First-principles data

Formula & Space group & Functional & Result \\
\hline
Ca2IrCu3Sn4 & P-4m2 & r²SCAN & interband ε2 (0.5 eV) 45; interband ε2 (0.75 eV) 44; interband ε2 (1 eV) 38; interband ε2 (1.25 eV) 33; interband ε2 (1.5 eV) 21; interband ε2 (2 eV) 9.6 \\
IrPt$_{3}$B$_{2}$ & C2/m, No. 12 & r²SCAN & interband ε2 (0.5 eV) 93; interband ε2 (0.75 eV) 47; interband ε2 (1 eV) 33; interband ε2 (1.25 eV) 23; interband ε2 (1.5 eV) 18; interband ε2 (2 eV) 15 \\
TbRhSn & P-62m & r²SCAN & interband ε2 (0.5 eV) 36; interband ε2 (0.75 eV) 17; interband ε2 (1 eV) 18; interband ε2 (1.25 eV) 16; interband ε2 (1.5 eV) 20; interband ε2 (2 eV) 18 \\
YCuSn$_{2}$ & P4/nmm, No. 129 & r²SCAN & interband ε2 (0.5 eV) 77; interband ε2 (0.75 eV) 50; interband ε2 (1 eV) 47; interband ε2 (1.25 eV) 33; interband ε2 (1.5 eV) 20; interband ε2 (2 eV) 8.9 \\
SrPtZn2Al & Imm2 & r²SCAN & interband ε2 (0.5 eV) 76; interband ε2 (0.75 eV) 48; interband ε2 (1 eV) 41; interband ε2 (1.25 eV) 35; interband ε2 (1.5 eV) 28; interband ε2 (2 eV) 15 \\
Nb$_{2}$Pd$_{8}$Pt & C2/m, No. 12 & r²SCAN & interband ε2 (3 eV) 24; interband ε2 (5 eV) 6.4 \\
TlNiAtO6 & P312, trigonal & r²SCAN+U & interband ε2 (0.5 eV) 1.2; interband ε2 (0.75 eV) 0.81; interband ε2 (1 eV) 1.2; interband ε2 (1.25 eV) 2.3; interband ε2 (1.5 eV) 2.7; interband ε2 (2 eV) 2.8 \\
La4RhZn3 & P4/mmm & r²SCAN & interband ε2 (0.5 eV) 60; interband ε2 (0.75 eV) 50; interband ε2 (1 eV) 47; interband ε2 (1.25 eV) 30; interband ε2 (1.5 eV) 21; interband ε2 (2 eV) 18 \\
BaIr$_{4}$B$_{4}$ & P4$_{2}$/n, No. 86 & r²SCAN & interband ε2 (0.5 eV) 19; interband ε2 (0.75 eV) 17; interband ε2 (1 eV) 27; interband ε2 (1.25 eV) 23; interband ε2 (1.5 eV) 17; interband ε2 (2 eV) 16 \\
DyZn$_{5}$ & P6/mmm, No. 191 & r²SCAN & interband ε2 (3 eV) 24; interband ε2 (5 eV) 8.0 \\
KV$_{4}$O$_{10}$ & Cmcm, No. 63 & r²SCAN+U & interband ε2 (3 eV) 0.79; interband ε2 (5 eV) 4.9 \\
Ba$_{2}$PtIrN$_{2}$ & Pmmm, No. 47 & r²SCAN & interband ε2 (3 eV) 5.8; interband ε2 (5 eV) 4.1 \\